Compound; System; Functional; Remark; σ_ideal (peak normal tensile stress) [GPa]
perfect crystal of fcc Cu; pure uniaxial strain normal to (320) at 0 K, in the smallest cell, which cannot slip; RPBE; not checked against measurements; 16.7